DFT results

crystal	system	theory	remark	²⁷Al isotropic hyperfine coupling constant [MHz]	axial hyperfine coupling constant b of ²⁷Al with A∥ = a + 2b [MHz]
sapphire (Al2O3)	carbon–hydrogen complex (C_{O}–H_{i}), charge 0, spin 1/2, about C1 symmetry, nucleus: Al with 5 O at 1.83 to 2.04 Å and 1 C at 2.08 Å, 2.08 Å from the atom with the most spin	HSE	the isotropic part lacks core polarization	73.2	10.4